Relaxed structures from a DFT study of interstitial B at the Σ3 (112)[1-10] symmetric tilt grain boundary in fluorite CoSi2

They can include metastable forms and reference structures, such as a clean host or a free molecule. Learned potentials proposed many of the starting structures, and made any amorphous part.

A periodic cell (1 B, 66 Co and 132 Si atoms), relaxed in r2SCAN with the first 27 atoms held:
199
Lattice="11.276 0 0 0 9.2068 0 0 0 24.1439" pbc="T T T"
Si 0.94 2.665 0.966
Si 4.698 2.665 0.966
Si 8.457 2.665 0.966
Co 0.94 4.941 1.145
Co 4.698 4.941 1.145
Co 8.457 4.941 1.145
Si 0.94 7.253 1.174
Si 4.698 7.253 1.174
Si 8.457 7.253 1.174
Si 0.94 2.049 22.768
Si 4.698 2.049 22.768
Si 8.457 2.049 22.768
Si 0.94 6.707 22.861
Si 4.698 6.707 22.861
Si 8.457 6.707 22.861
Co 0.94 4.336 22.952
Co 4.698 4.336 22.952
Co 8.457 4.336 22.952
Si 2.819 5.311 23.992
Si 6.578 5.311 23.992
Si 10.336 5.311 23.992
Co 2.819 7.699 24.004
Co 6.578 7.699 24.004
Co 10.336 7.699 24.004
Si 2.819 0.884 24.141
Si 6.578 0.884 24.141
Si 10.336 0.884 24.141
Co 2.819 1.845 1.999
Co 6.577 1.847 2.001
Co 10.336 1.846 2
Si 2.818 8.717 2.095
Si 6.577 8.716 2.094
Si 10.335 8.716 2.094
Si 2.819 4.168 2.212
Si 6.577 4.169 2.213
Si 10.337 4.168 2.213
Si 0.938 1.118 3.192
Si 4.696 1.118 3.192
Si 8.455 1.117 3.189
Co 0.938 8.039 3.246
Co 4.697 8.039 3.246
Co 8.456 8.038 3.246
Si 0.939 5.699 3.272
Si 4.696 5.699 3.272
Si 8.456 5.697 3.275
Si 2.818 2.603 4.258
Si 6.576 2.601 4.258
Si 10.336 2.6 4.258
Si 2.817 7.226 4.34
Si 6.576 7.224 4.341
Si 10.334 7.224 4.34
Co 2.817 4.917 4.356
Co 6.573 4.915 4.36
Co 10.338 4.915 4.36
Co 8.455 1.846 5.355
Co 0.94 1.852 5.357
Co 4.696 1.852 5.356
Si 8.456 4.144 5.426
Si 0.941 4.152 5.444
Si 4.693 4.152 5.443
Si 8.455 8.747 5.422
Si 0.936 8.754 5.419
Si 4.698 8.754 5.42
Si 6.573 1.072 6.45
Si 10.336 1.071 6.449
Si 2.817 1.078 6.461
Si 2.815 5.672 6.523
Si 6.563 5.666 6.534
Si 10.344 5.666 6.533
Co 2.816 7.978 6.502
Co 6.573 7.971 6.507
Co 10.335 7.971 6.506
Si 0.938 2.588 7.55
Si 4.691 2.588 7.549
Si 8.452 2.592 7.546
Co 0.952 4.894 7.645
Co 4.678 4.894 7.644
Co 8.453 4.897 7.61
Si 0.941 7.196 7.583
Si 4.69 7.196 7.584
Si 8.454 7.197 7.591
Co 2.815 1.83 8.646
Co 6.569 1.814 8.63
Co 10.336 1.814 8.63
Si 2.813 8.729 8.646
Si 6.566 8.721 8.65
Si 10.336 8.72 8.649
Si 2.814 4.131 8.739
Si 6.573 4.12 8.693
Si 10.332 4.119 8.693
Si 0.933 1.028 9.72
Si 4.695 1.028 9.721
Si 8.452 1.048 9.682
Si 0.941 5.581 9.811
Si 4.686 5.582 9.81
Si 8.451 5.593 9.767
Co 0.939 7.935 9.78
Co 4.686 7.935 9.781
Co 8.45 7.966 9.799
Si 2.812 7.145 10.716
Si 6.566 7.133 10.691
Si 10.335 7.133 10.691
Si 2.813 2.47 10.772
Si 6.577 2.467 10.781
Si 10.325 2.467 10.781
Co 6.587 4.843 10.896
Co 10.313 4.842 10.896
Co 2.812 4.856 11.079
Co 8.451 1.531 11.954
Co 0.954 1.579 11.996
Co 4.67 1.58 11.996
Si 0.943 3.882 11.966
Si 4.681 3.882 11.966
Si 8.451 3.877 11.995
Si 0.947 8.423 11.999
Si 4.681 8.423 12
Si 8.451 8.359 12.025
Si 6.571 6.61 13.038
Si 10.33 6.61 13.038
Si 2.813 6.584 13.05
Si 6.583 2.011 13.248
Si 10.318 2.012 13.248
Si 2.812 2.077 13.236
B 2.813 4.425 13.158
Co 6.517 4.335 13.257
Co 10.385 4.335 13.258
Si 8.452 0.512 14.13
Co 0.96 7.404 14.059
Co 4.665 7.405 14.059
Co 8.451 7.389 14.066
Si 0.939 0.535 14.157
Si 4.688 0.536 14.157
Si 0.955 5.11 14.265
Si 4.671 5.11 14.264
Si 8.451 5.071 14.273
Si 2.814 3.621 15.167
Si 6.57 8.112 15.246
Si 10.332 8.112 15.246
Co 6.596 1.181 15.303
Co 10.308 1.181 15.303
Co 2.813 1.322 15.346
Si 2.813 8.181 15.253
Si 6.575 3.533 15.351
Si 10.329 3.533 15.352
Si 0.941 6.63 16.319
Si 4.689 6.63 16.319
Si 8.453 6.62 16.319
Si 0.837 1.956 16.379
Si 4.791 1.956 16.378
Si 8.452 1.986 16.418
Co 1.021 4.271 16.391
Co 4.609 4.271 16.39
Co 8.452 4.3 16.423
Co 2.815 7.382 17.412
Co 6.561 7.355 17.417
Co 10.345 7.356 17.416
Si 2.816 0.39 17.459
Si 6.574 0.452 17.491
Si 10.336 0.452 17.492
Co 2.815 2.76 17.5
Si 6.556 5.055 17.479
Si 10.349 5.055 17.479
Si 2.815 5.161 17.502
Si 0.934 8.141 18.52
Si 4.696 8.14 18.52
Si 8.453 8.111 18.512
Co 8.454 1.21 18.592
Co 0.983 1.27 18.566
Co 4.649 1.269 18.565
Si 8.455 3.517 18.58
Si 0.855 3.569 18.6
Si 4.779 3.569 18.599
Co 2.818 4.228 19.621
Si 2.819 6.572 19.597
Si 6.585 6.577 19.596
Si 10.329 6.577 19.595
Si 6.577 1.974 19.674
Si 10.331 1.975 19.674
Co 6.593 4.278 19.678
Co 10.317 4.279 19.678
Si 2.816 1.941 19.794
Si 0.94 0.439 20.716
Si 4.698 0.44 20.716
Si 8.457 0.443 20.729
Si 0.941 5.049 20.741
Si 4.694 5.049 20.741
Co 0.942 7.338 20.677
Co 4.697 7.338 20.677
Co 8.458 7.35 20.686
Si 8.455 5.059 20.752
Si 2.819 8.1 21.72
Si 6.576 8.11 21.722
Si 10.339 8.11 21.722
Si 2.819 3.581 21.828
Si 6.581 3.581 21.834
Si 10.333 3.581 21.834
Co 2.819 1.157 21.937
Co 6.572 1.184 21.897
Co 10.342 1.184 21.896

A periodic cell (66 Co and 132 Si atoms), relaxed in r2SCAN with the first 27 atoms held:
198
Lattice="11.276 0 0 0 9.2068 0 0 0 24.1439" pbc="T T T"
Si 0.94 2.665 0.966
Si 4.698 2.665 0.966
Si 8.457 2.665 0.966
Co 0.94 4.941 1.145
Co 4.698 4.941 1.145
Co 8.457 4.941 1.145
Si 0.94 7.253 1.174
Si 4.698 7.253 1.174
Si 8.457 7.253 1.174
Si 0.94 2.049 22.768
Si 4.698 2.049 22.768
Si 8.457 2.049 22.768
Si 0.94 6.707 22.861
Si 4.698 6.707 22.861
Si 8.457 6.707 22.861
Co 0.94 4.336 22.952
Co 4.698 4.336 22.952
Co 8.457 4.336 22.952
Si 2.819 5.311 23.992
Si 6.578 5.311 23.992
Si 10.336 5.311 23.992
Co 2.819 7.699 24.004
Co 6.578 7.699 24.004
Co 10.336 7.699 24.004
Si 2.819 0.884 24.141
Si 6.578 0.884 24.141
Si 10.336 0.884 24.141
Co 2.819 1.852 2.001
Co 6.576 1.852 2.003
Co 10.337 1.852 2.003
Si 2.817 8.724 2.095
Si 6.576 8.722 2.093
Si 10.335 8.723 2.093
Si 2.819 4.178 2.213
Si 6.577 4.177 2.211
Si 10.338 4.177 2.211
Si 0.941 1.134 3.203
Si 4.694 1.134 3.203
Si 8.456 1.133 3.195
Co 0.938 8.054 3.248
Co 4.696 8.054 3.248
Co 8.455 8.053 3.247
Si 0.939 5.718 3.268
Si 4.696 5.718 3.268
Si 8.456 5.716 3.269
Si 2.818 2.628 4.258
Si 6.573 2.625 4.259
Si 10.338 2.625 4.258
Si 6.575 7.252 4.348
Si 10.334 7.252 4.348
Co 2.818 4.945 4.35
Co 6.574 4.94 4.35
Co 10.337 4.94 4.35
Si 2.817 7.256 4.352
Co 0.944 1.888 5.369
Co 4.691 1.887 5.368
Co 8.455 1.883 5.358
Si 0.941 4.187 5.434
Si 4.694 4.187 5.434
Si 8.456 4.184 5.42
Si 0.937 8.79 5.418
Si 4.697 8.789 5.418
Si 8.455 8.785 5.418
Si 2.817 1.127 6.486
Si 6.571 1.117 6.453
Si 10.338 1.117 6.453
Si 2.815 5.722 6.514
Si 6.566 5.717 6.514
Si 10.34 5.717 6.514
Co 2.816 8.03 6.516
Co 6.575 8.019 6.515
Co 10.334 8.019 6.515
Si 8.452 2.659 7.533
Si 0.947 2.647 7.557
Si 4.681 2.647 7.556
Co 0.943 4.955 7.617
Co 4.688 4.954 7.617
Co 8.453 4.967 7.595
Si 0.94 7.253 7.593
Si 4.691 7.252 7.593
Si 8.454 7.264 7.61
Co 6.565 1.882 8.626
Co 10.339 1.883 8.627
Co 2.814 1.891 8.689
Si 2.815 4.19 8.702
Si 6.576 4.177 8.67
Si 10.331 4.177 8.67
Si 2.813 8.787 8.662
Si 6.564 8.785 8.653
Si 10.338 8.786 8.653
Si 8.452 1.128 9.624
Si 0.932 1.099 9.727
Si 4.697 1.099 9.727
Si 8.451 5.668 9.742
Si 0.923 5.643 9.775
Si 4.704 5.642 9.775
Co 0.924 8.009 9.805
Co 4.699 8.008 9.805
Co 8.45 8.065 9.844
Si 2.812 7.192 10.699
Si 6.571 7.167 10.7
Si 10.33 7.168 10.701
Si 6.561 2.513 10.8
Si 10.342 2.514 10.801
Si 2.814 2.567 10.846
Co 6.61 4.875 10.877
Co 10.29 4.875 10.876
Co 2.813 4.923 10.963
Co 8.451 1.443 11.909
Si 0.966 4.003 11.88
Si 4.659 4.002 11.882
Co 0.936 1.615 12.025
Co 4.69 1.613 12.024
Si 8.451 3.835 11.971
Si 0.962 8.399 12.026
Si 4.668 8.399 12.026
Si 8.451 8.279 12.073
Si 2.812 6.35 12.965
Si 6.571 6.516 13.025
Si 10.329 6.516 13.026
Si 6.626 1.908 13.24
Si 10.276 1.909 13.241
Co 6.506 4.222 13.213
Co 10.397 4.223 13.213
Si 2.814 1.889 13.255
Co 0.978 7.325 14.043
Co 4.646 7.325 14.043
Si 8.452 0.421 14.147
Co 8.45 7.296 14.072
Si 0.93 0.452 14.179
Si 4.697 0.453 14.178
Si 8.452 4.986 14.249
Si 0.932 5.041 14.263
Si 4.694 5.04 14.263
Si 2.814 3.58 15.079
Si 6.564 8.03 15.239
Si 10.336 8.03 15.238
Si 2.812 8.106 15.246
Co 6.601 1.104 15.301
Co 10.302 1.103 15.302
Si 6.58 3.463 15.335
Si 10.323 3.463 15.336
Co 2.813 1.232 15.376
Si 0.932 6.566 16.316
Si 4.697 6.565 16.316
Si 8.453 6.556 16.325
Si 0.83 1.9 16.374
Si 4.797 1.9 16.373
Si 8.451 1.927 16.419
Co 1.011 4.204 16.387
Co 4.617 4.204 16.387
Co 8.452 4.239 16.398
Co 2.815 7.325 17.4
Co 6.561 7.308 17.413
Co 10.344 7.308 17.412
Si 2.816 0.328 17.488
Si 6.575 0.405 17.496
Si 10.334 0.405 17.497
Co 2.814 2.716 17.451
Si 6.561 5.004 17.466
Si 10.343 5.004 17.466
Si 2.814 5.105 17.487
Si 0.933 8.096 18.513
Si 4.696 8.095 18.513
Si 8.453 8.071 18.504
Co 0.985 1.231 18.563
Co 4.646 1.23 18.561
Co 8.454 1.173 18.593
Si 0.855 3.526 18.602
Si 4.779 3.526 18.601
Si 8.455 3.483 18.57
Co 2.818 4.19 19.608
Si 2.819 6.535 19.59
Si 6.587 6.547 19.595
Si 10.327 6.547 19.594
Si 6.577 1.947 19.67
Si 10.33 1.947 19.671
Co 6.593 4.251 19.672
Co 10.316 4.251 19.672
Si 2.816 1.911 19.785
Si 0.94 0.419 20.719
Si 4.699 0.419 20.718
Si 8.457 0.424 20.734
Si 0.94 5.027 20.732
Si 4.694 5.027 20.733
Si 8.455 5.038 20.747
Co 0.944 7.316 20.672
Co 4.695 7.316 20.672
Co 8.458 7.332 20.684
Si 2.819 8.085 21.715
Si 6.574 8.096 21.717
Si 10.341 8.095 21.717
Si 2.819 3.568 21.825
Si 6.582 3.572 21.835
Si 10.333 3.572 21.835
Co 2.819 1.144 21.938
Co 6.572 1.174 21.898
Co 10.342 1.173 21.898

A slab (1 B, 66 Co and 132 Si atoms), relaxed in r2SCAN with the first 27 atoms held:
199
Lattice="11.276 0 0 0 9.2068 0 0 0 36.63" pbc="T T F"
Si 0.942 2.056 15.955
Si 4.701 2.056 15.955
Si 8.459 2.056 15.955
Co 0.942 4.343 16.138
Co 4.701 4.343 16.138
Co 8.459 4.343 16.138
Si 0.942 6.712 16.061
Si 4.701 6.712 16.061
Si 8.459 6.712 16.061
Si 2.821 5.323 17.182
Si 6.58 5.323 17.182
Si 10.339 5.323 17.182
Co 2.821 7.716 17.198
Co 6.58 7.716 17.198
Co 10.339 7.716 17.198
Si 2.821 0.9 17.333
Si 6.58 0.9 17.333
Si 10.339 0.9 17.333
Si 0.942 2.677 18.299
Si 4.701 2.677 18.299
Si 8.459 2.677 18.299
Co 0.942 4.953 18.475
Co 4.701 4.953 18.475
Co 8.459 4.953 18.475
Si 0.942 7.269 18.515
Si 4.701 7.269 18.515
Si 8.459 7.269 18.515
Si 2.824 6.54 6.438
Co 6.582 4.181 6.485
Co 10.348 4.18 6.487
Si 6.564 6.41 6.531
Si 10.359 6.41 6.53
B 2.826 4.525 6.669
Si 8.46 0.335 7.442
Si 0.983 4.967 7.416
Si 4.669 4.965 7.415
Si 8.464 4.967 7.428
Co 0.945 7.292 7.409
Co 4.703 7.292 7.412
Co 8.462 7.268 7.393
Si 0.949 0.343 7.528
Si 4.697 0.343 7.53
Co 6.614 1.202 8.419
Co 10.31 1.202 8.418
Si 2.824 3.461 8.368
Si 2.823 8.102 8.494
Si 6.596 8.098 8.47
Si 10.329 8.098 8.469
Co 2.822 1.212 8.569
Si 6.579 3.469 8.569
Si 10.341 3.469 8.57
Si 0.855 1.905 9.532
Si 4.79 1.907 9.529
Si 8.462 1.945 9.581
Co 1.002 4.192 9.639
Co 4.645 4.192 9.639
Co 8.461 4.258 9.624
Si 0.938 6.53 9.559
Si 4.709 6.529 9.561
Si 8.461 6.555 9.564
Si 6.583 0.436 10.627
Si 10.34 0.436 10.626
Co 2.823 7.308 10.646
Co 6.574 7.326 10.637
Co 10.349 7.326 10.635
Si 2.822 0.328 10.67
Co 2.823 2.709 10.688
Si 6.567 5.02 10.666
Si 10.355 5.02 10.667
Si 2.824 5.093 10.68
Co 0.985 1.222 11.746
Co 4.659 1.224 11.744
Si 0.936 8.103 11.713
Si 4.71 8.103 11.712
Si 8.461 8.091 11.71
Co 8.461 1.175 11.755
Si 0.857 3.515 11.829
Si 4.787 3.517 11.829
Si 8.46 3.478 11.779
Si 6.589 1.944 12.849
Co 2.822 4.184 12.818
Si 2.821 6.526 12.816
Si 6.587 6.553 12.809
Si 10.332 6.553 12.809
Si 10.332 1.945 12.85
Co 6.608 4.256 12.874
Co 10.312 4.256 12.874
Si 2.822 1.901 12.972
Si 0.939 0.426 13.909
Si 4.703 0.427 13.908
Si 8.46 0.436 13.911
Si 0.943 5.031 13.922
Si 4.701 5.032 13.923
Si 8.46 5.051 13.943
Co 0.946 7.323 13.877
Co 4.697 7.323 13.877
Co 8.46 7.342 13.886
Si 2.822 8.096 14.91
Si 6.577 8.109 14.911
Si 10.343 8.109 14.91
Si 2.821 3.571 15.026
Si 6.584 3.576 15.031
Si 10.334 3.576 15.031
Co 2.821 1.154 15.126
Co 6.575 1.184 15.082
Co 10.343 1.184 15.083
Co 2.821 1.869 19.334
Co 6.58 1.87 19.336
Co 10.338 1.87 19.336
Si 2.821 8.74 19.431
Si 6.58 8.741 19.431
Si 10.338 8.741 19.431
Si 2.821 4.193 19.542
Si 6.58 4.193 19.542
Si 10.338 4.193 19.542
Si 0.942 1.147 20.529
Si 4.7 1.148 20.529
Si 8.459 1.148 20.529
Si 0.942 5.735 20.593
Si 4.701 5.735 20.593
Si 8.459 5.734 20.593
Co 0.941 8.07 20.587
Co 4.7 8.07 20.587
Co 8.458 8.07 20.586
Si 2.822 2.646 21.592
Si 6.581 2.646 21.592
Si 10.339 2.646 21.592
Co 2.821 4.965 21.675
Co 6.579 4.965 21.675
Co 10.338 4.965 21.675
Si 2.82 7.27 21.681
Si 6.579 7.27 21.681
Si 10.337 7.27 21.681
Co 0.942 1.902 22.687
Co 4.701 1.902 22.687
Co 8.459 1.901 22.687
Si 0.94 4.195 22.744
Si 4.699 4.195 22.744
Si 8.458 4.194 22.745
Si 0.942 8.81 22.756
Si 4.701 8.81 22.756
Si 8.459 8.81 22.756
Si 2.82 1.144 23.799
Si 6.578 1.144 23.799
Si 10.337 1.144 23.799
Si 2.823 5.734 23.841
Si 6.582 5.734 23.841
Si 10.34 5.734 23.841
Co 2.821 8.045 23.846
Co 6.579 8.045 23.846
Co 10.338 8.045 23.846
Si 0.943 2.657 24.878
Si 4.702 2.657 24.878
Si 8.461 2.657 24.878
Co 0.944 4.952 24.91
Co 4.703 4.952 24.911
Co 8.461 4.952 24.911
Si 0.941 7.254 24.913
Si 4.7 7.254 24.913
Si 8.458 7.254 24.913
Co 2.822 1.888 25.982
Co 6.581 1.888 25.983
Co 10.34 1.888 25.983
Si 2.823 4.198 26.006
Si 6.581 4.198 26.006
Si 10.34 4.198 26.006
Si 2.821 8.791 26.012
Si 6.579 8.791 26.011
Si 10.338 8.791 26.011
Si 0.942 1.139 27.055
Si 4.701 1.139 27.055
Si 8.46 1.139 27.055
Si 0.945 5.715 27.058
Si 4.704 5.715 27.058
Si 8.463 5.715 27.058
Co 0.94 8.017 27.098
Co 4.698 8.017 27.099
Co 8.457 8.017 27.098
Si 2.825 2.68 28.141
Si 6.583 2.68 28.141
Si 10.342 2.68 28.141
Co 2.825 4.987 28.183
Co 6.583 4.987 28.183
Co 10.342 4.987 28.183
Si 2.818 7.228 28.188
Si 6.577 7.228 28.188
Si 10.335 7.228 28.188
Si 0.945 4.138 29.139
Si 4.704 4.138 29.139
Si 8.462 4.138 29.139
Si 0.949 8.851 29.145
Si 4.707 8.851 29.145
Si 8.466 8.85 29.145
Co 0.946 1.871 29.245
Co 4.705 1.871 29.245
Co 8.464 1.87 29.245
Si 2.826 1.105 30.135
Si 6.585 1.106 30.135
Si 10.344 1.105 30.135

A slab (66 Co and 132 Si atoms), relaxed in r2SCAN with the first 27 atoms held:
198
Lattice="11.276 0 0 0 9.2068 0 0 0 36.63" pbc="T T F"
Si 0.942 2.056 15.955
Si 4.701 2.056 15.955
Si 8.459 2.056 15.955
Co 0.942 4.343 16.138
Co 4.701 4.343 16.138
Co 8.459 4.343 16.138
Si 0.942 6.712 16.061
Si 4.701 6.712 16.061
Si 8.459 6.712 16.061
Si 2.821 5.323 17.182
Si 6.58 5.323 17.182
Si 10.339 5.323 17.182
Co 2.821 7.716 17.198
Co 6.58 7.716 17.198
Co 10.339 7.716 17.198
Si 2.821 0.9 17.333
Si 6.58 0.9 17.333
Si 10.339 0.9 17.333
Si 0.942 2.677 18.299
Si 4.701 2.677 18.299
Si 8.459 2.677 18.299
Co 0.942 4.953 18.475
Co 4.701 4.953 18.475
Co 8.459 4.953 18.475
Si 0.942 7.269 18.515
Si 4.701 7.269 18.515
Si 8.459 7.269 18.515
Co 6.569 4.184 6.508
Co 10.349 4.184 6.508
Si 6.591 6.41 6.553
Si 10.325 6.41 6.554
Si 2.82 6.53 6.558
Si 8.459 4.963 7.446
Co 0.946 7.261 7.41
Co 4.694 7.261 7.409
Co 8.458 7.275 7.414
Si 0.954 0.337 7.504
Si 4.687 0.338 7.504
Si 8.457 0.341 7.466
Si 0.939 4.968 7.459
Si 4.703 4.968 7.46
Si 2.819 3.482 8.236
Co 6.596 1.197 8.42
Co 10.321 1.196 8.419
Co 2.82 1.238 8.537
Si 2.82 8.121 8.498
Si 6.582 8.101 8.471
Si 10.334 8.101 8.471
Si 6.589 3.459 8.589
Si 10.327 3.46 8.589
Si 0.86 1.898 9.542
Si 4.781 1.898 9.541
Si 8.459 1.937 9.58
Co 1.024 4.191 9.634
Co 4.617 4.191 9.633
Co 8.459 4.253 9.641
Si 0.941 6.525 9.572
Si 4.701 6.524 9.572
Si 8.459 6.547 9.577
Si 6.579 0.434 10.63
Si 10.34 0.434 10.63
Co 6.566 7.323 10.635
Co 10.352 7.324 10.634
Si 2.821 0.342 10.657
Co 2.821 2.709 10.669
Si 6.556 5.016 10.665
Si 10.361 5.016 10.665
Si 2.821 5.103 10.675
Co 2.821 7.32 10.652
Co 0.981 1.221 11.748
Co 4.661 1.221 11.748
Si 0.938 8.108 11.723
Si 4.703 8.107 11.723
Si 8.458 8.089 11.711
Co 8.46 1.175 11.756
Si 0.858 3.51 11.824
Si 4.784 3.51 11.823
Si 8.459 3.474 11.788
Co 2.822 4.186 12.809
Si 2.821 6.532 12.818
Si 6.587 6.555 12.81
Si 10.33 6.555 12.81
Si 6.587 1.943 12.85
Si 10.33 1.943 12.851
Co 6.601 4.257 12.87
Co 10.317 4.258 12.871
Si 2.821 1.901 12.963
Si 0.94 0.427 13.909
Si 4.702 0.427 13.909
Si 8.459 0.436 13.911
Si 0.945 5.033 13.923
Si 4.697 5.033 13.923
Si 8.459 5.049 13.941
Co 0.945 7.323 13.882
Co 4.698 7.323 13.882
Co 8.459 7.34 13.887
Si 2.821 8.098 14.91
Si 6.578 8.108 14.911
Si 10.341 8.108 14.911
Si 2.821 3.572 15.023
Si 6.584 3.577 15.03
Si 10.334 3.577 15.03
Co 2.821 1.157 15.123
Co 6.576 1.183 15.083
Co 10.342 1.183 15.084
Co 2.821 1.869 19.334
Co 6.58 1.87 19.336
Co 10.338 1.87 19.336
Si 2.821 8.74 19.431
Si 6.58 8.741 19.431
Si 10.339 8.741 19.431
Si 2.821 4.194 19.542
Si 6.58 4.193 19.542
Si 10.338 4.193 19.542
Si 0.942 1.147 20.529
Si 4.7 1.148 20.529
Si 8.459 1.148 20.529
Si 0.942 5.735 20.593
Si 4.701 5.735 20.593
Si 8.46 5.734 20.593
Co 0.942 8.07 20.587
Co 4.7 8.07 20.587
Co 8.459 8.07 20.586
Si 2.822 2.646 21.592
Si 6.581 2.646 21.592
Si 10.339 2.646 21.592
Co 2.821 4.965 21.675
Co 6.579 4.965 21.675
Co 10.338 4.965 21.675
Si 2.821 7.27 21.681
Si 6.58 7.27 21.681
Si 10.338 7.27 21.681
Co 0.942 1.902 22.687
Co 4.701 1.902 22.687
Co 8.46 1.901 22.687
Si 0.941 4.195 22.745
Si 4.699 4.194 22.745
Si 8.458 4.194 22.745
Si 0.942 8.81 22.756
Si 4.701 8.81 22.756
Si 8.46 8.81 22.756
Si 2.82 1.144 23.799
Si 6.579 1.144 23.799
Si 10.338 1.144 23.799
Si 2.823 5.734 23.842
Si 6.582 5.734 23.842
Si 10.341 5.734 23.841
Co 2.821 8.045 23.846
Co 6.58 8.045 23.846
Co 10.338 8.045 23.846
Si 0.944 2.657 24.878
Si 4.702 2.657 24.878
Si 8.461 2.657 24.878
Co 0.945 4.952 24.911
Co 4.703 4.952 24.911
Co 8.462 4.952 24.911
Si 0.941 7.253 24.913
Si 4.7 7.253 24.913
Si 8.459 7.253 24.913
Co 2.823 1.888 25.983
Co 6.581 1.888 25.983
Co 10.34 1.888 25.983
Si 2.823 4.197 26.006
Si 6.582 4.197 26.006
Si 10.34 4.197 26.006
Si 2.821 8.791 26.012
Si 6.58 8.791 26.012
Si 10.338 8.791 26.011
Si 0.943 1.138 27.055
Si 4.701 1.138 27.055
Si 8.46 1.138 27.055
Si 0.946 5.715 27.058
Si 4.704 5.715 27.058
Si 8.463 5.715 27.058
Co 0.94 8.016 27.098
Co 4.698 8.016 27.099
Co 8.457 8.016 27.099
Si 2.825 2.68 28.141
Si 6.584 2.68 28.141
Si 10.342 2.68 28.141
Co 2.825 4.987 28.183
Co 6.584 4.987 28.183
Co 10.342 4.987 28.183
Si 2.818 7.228 28.188
Si 6.577 7.228 28.188
Si 10.336 7.228 28.188
Si 0.945 4.137 29.139
Si 4.704 4.138 29.139
Si 8.463 4.137 29.139
Si 0.949 8.85 29.145
Si 4.708 8.85 29.145
Si 8.466 8.85 29.145
Co 0.947 1.87 29.245
Co 4.705 1.87 29.245
Co 8.464 1.87 29.246
Si 2.827 1.105 30.134
Si 6.585 1.105 30.135
Si 10.344 1.105 30.135
